Calculated properties

Task: estimate the GGA-PBEsol result for CuGa2Te4 (space group Aem2).
Answer: volume 28.0 Å³ per atom

Q: What does SevenNet-l3i5 (machine-learned potential) give for Zr2LaMg3 (space group P4/mmm)?
A: The volume is 24.7 Å³ per atom.

Q: What does BEEF-vdW give for TiVPtS6 (space group Cm)?
A: The volume is 20.7 Å³ per atom.

Q: What does GGA-PBEsol give for Hf2PbBaO6 (space group Pmm2)?
A: The volume is 14.2 Å³ per atom.